Calculated properties

Calculations on GaAs (F-43m) with Cd on 3.7% of the Ga sites (8.1×10²⁰ cm⁻³) (periodic array of neutral dopants, at the undoped r2SCAN lattice, no spin-orbit coupling) with r²SCAN (remark: not checked against measurements) yield a calculated band gap of the undoped host of 0.926 eV.

Calculations on cyclo[CH2CHCHCHCHCH] adsorbed on Mo/N-terminated β-Mo2N(001) with optB88-vdW//rev-vdW-DF2 (remark: the same calculation in rev-vdW-DF2 missed its lab check) yield a formation energy (against CH4(g) and H2(g)) of 4.03 eV.

Calculations on an In atom (neighbours O at 2.11, 2.12, 2.14, 2.19, 2.23 and 2.52 Å; nearest metal Zn at 3.21 Å; 2.56 Å from the defect) at interstitial H (charge 0; as H on metal; nearest metals Zn at 1.8 Å, Zn at 2.1 Å, In at 2.6 Å, Zn at 2.8 Å and In at 3.1 Å) in amorphous InGaZnO4 (cooled at 3 K/ps) with r²SCAN (remark: a learned potential made the glass; the structure isn't a minimum in HSE06; this form is never the stable one in HSE06) yield a net s spin on the atom (in its PAW sphere) of -0.003 electrons, a net p spin on the atom (in its PAW sphere) of -0.004 electrons and a net d spin on the atom (in its PAW sphere) of -0.001 electrons.

With optB88-vdW//rev-vdW-DF2, we obtain for CCHCHCHCCC adsorbed on the Al/Ni-terminated NiAl(110) surface (remark: the same calculation in rev-vdW-DF2 missed its lab check) a formation energy (against CH4(g) and H2(g)) of 10.19 eV.

Calculations on the complex of RuCl3 with SiCl4 produced in the gas-phase abstraction reaction between RuCl4 and SiCl3 (in the doublet electronic state) with PBE0-D3(BJ)//ωB97X-D3(BJ) (remark: not checked against measurements; a ground state's spin is unsure) yield an enthalpy at 298 K relative to the separated reactants of -196.3 kJ/mol.

Calculations on a C atom (bonded to 3 H and C; one of 4 alike) of intact adsorbed Hf(NEtMe)4 on clean α-Al$_{2}$O$_{3}$(0001) (coverage = 0.73/nm2) with PBEsol ΔSCF on r2SCAN+rVV10 geometries (remark: not checked against measurements) yield a core-level C 1s binding-energy shift (relative to C bonded to 3 H and C in gaseous Hf(NEtMe)4) of -0.52 eV.

Calculations on gaseous SrF⁺ (singlet, cation of: strontium monofluoride) with ωB97X-D3(BJ) yield a zero-point energy of 0.036 eV and a harmonic wavenumber of 576 cm-1.

Calculations on HCO* → CH* + O* on the Ni/Si-terminated NiSi(010) surface (lattice parameters b < a < c) with RPBE//rev-vdW-DF2 (remark: not checked against measurements) yield a reaction energy (each species adsorbed separately) of -1.07 eV.